First-principles data

Within DFT (r2SCAN), Cd substituting for Si in FeSi-type RuSi (P213) (1 in 16) is found to have a length of lattice vector a of 4.738 Å, an avg. dopant–NN distance (13 neighbors) of 2.780 Å and a volume change per atom of 1.901 %. cubic TiPdZn2(110) (F-43m, #216) (d_slab = 8.6 Å) was studied in hybrid DFT (HSE06) (remark: doubtful: it includes the strain energy of another functional's geometry), where its γ_surf equals 1.6 J/m². Within WC, orthorhombic WRh2(010) (Pnma, #62) (d_slab = 8.7 Å) is found to have a calculated Eg of 0.0 eV. tetragonal MgHg2Zn2Se5(100) (I-4m2, #119) (d_slab = 8.3 Å) was studied in DFT (r2SCAN), where its valence band maximum below the vacuum level equals 5.8 eV. A neutral selenium vacancy in rhombohedral Y8SbTe4Se3 (R-3m, #166) (periodic cell with 32 atoms) was studied in SOGGA11, where its N(E) within ~0.4 eV of EF equals 0.529 states/eV per atom. Within SG4, orthorhombic Lu2S2Te(010) (Immm, #71) (d_slab = 7.8 Å) is found to have a valence band maximum below the vacuum level of 5.3 eV. Within DFT (PBEsol), monoclinic In2AlAs2Sb (Cm, #8) is found to have a lowest ω_opt(Γ) (< 0 if imaginary) of 44.59 cm-1. Within DFT (PBEsol), TlSe-type InGaSe2 (I4/mcm) is found to have an atomic volume of 25 Å3/atom. Within DFT (r2SCAN), hexagonal Y3AuAl3Ge2 (P-62m, #189) is found to have a N(E) within ~0.2 eV of EF of 0.462 states/eV per atom. A two-dimensional (2D) nanosheet of trigonal AsSeCl (P3m1, #156) (1 monolayer) was studied in r2SCAN+D3(BJ) (remark: doubtful), where its valence band maximum below the vacuum level equals 5.8 eV. Within r2SCAN+SOC, a magnesium atom occupying an indium lattice site in hexagonal InSnSb (P63mc, #186) (12.5% Mg doping) is found to have a N(E) within ~0.4 eV of EF of 0.342 states/eV per atom. tetragonal Pb2SeTe(100) (I41/amd, #141) (d_slab = 12.6 Å) was studied in hybrid DFT (HSE06), where its valence band maximum below the vacuum level equals 4.8 eV. cubic elemental chromium (Im-3m, #229) was studied in DFT (r2SCAN), where its length of lattice vector a equals 2.828 Å, its mass per unit volume equals 7.632 g/cm^3, its average nearest-neighbour interatomic distance equals 2.449 Å and its shortest interatomic contact equals 2.449 Å. Experimentally, Cr (Im-3m) has a = 2.89 Å (α, bcc, Pd-containing alloy, lattice constant unchanged from pure Cr) and a density of 7.1 g/cm³ (bcc, 293 K). Pb substituting for Na in NaBeAs (P63/mmc) (1 in 8) was studied in rev-vdW-DF2, where its calculated max. energy gap near EF equals 0.891 eV and its calculated ε(lowest unoccupied) − ε(highest occupied) equals 0.000 eV. A carbon atom occupying an arsenic lattice site (site 2 of 2) in trigonal InGa2P2As (P3m1, #156) (1 of 6 replaced) was studied in hybrid DFT (HSE06) (remark: doubtful), where its substitution energy E_sub equals 3.5 eV. triclinic Ba2N2At (P-1, #2) was studied in optB88-vdW, where its N(E) within ~0.4 eV of EF equals 0.395 states/eV per atom.